First-principles data

pyroxene-type BiGaO$_{3}$ was studied in DFT (r2SCAN), where its misfit strain for the best simple lattice match to Ge(001) equals 4.4 %.